CH$_2$(SiCl$_3$)$_2$ → SiCl$_3$CH$_2$ + SiCl$_3$ (gas phase), parent molecule: bis(trichlorosilyl)methane | B2GP-PLYP-D3(BJ)//ωB97X-D3(BJ) (remark: not checked against measurements) | bond strength (BDE, 0 K) 3.93 eV
gas-phase dissociation PhEt → CH2Ph + CH3, parent molecule: ethylbenzene | CCSD(T)//ωB97X-D3(BJ) (remark: not checked against measurements) | bond strength (BDE, 0 K) 3.31 eV
gas-phase dissociation ZnCpEt → ZnEt + Cp | B2GP-PLYP-D3(BJ)//ωB97X-D3(BJ) (remark: not checked against measurements) | bond strength (BDE, 0 K) 3.06 eV
gas-phase Ge$_2$H$_6$ fragmenting into GeH$_2$(GeH$_3$) and atomic hydrogen | CCSD(T)//ωB97X-D3(BJ) (remark: not checked against measurements) | bond strength (BDE, 0 K) 3.51 eV
gas-phase dissociation TiCpF3 → TiF3 + Cp | PBE0-D3(BJ)//ωB97X-D3(BJ) (remark: not checked against measurements) | bond strength (BDE, 0 K) 3.06 eV
the gas-phase dissociation MgCl(SH) → Mg(SH) + Cl | r2SCAN-D4//ωB97X-D3(BJ) (remark: not checked against measurements) | bond strength (BDE, 0 K) 4.71 eV
the gas-phase dissociation YCl3(NCMe) → YCl3 + MeCN, NCMe: acetonitrile | ωB97M-V//ωB97X-D3(BJ) (remark: not checked against measurements) | bond strength (BDE, 0 K) 1.34 eV
gas-phase dissociation HfMeF2 → HfMeF + F | PBE0-D3(BJ)//ωB97X-D3(BJ) (remark: not checked against measurements; the spin-orbit correction may lower a closed shell slightly too much) | bond strength (BDE, 0 K) 6.86 eV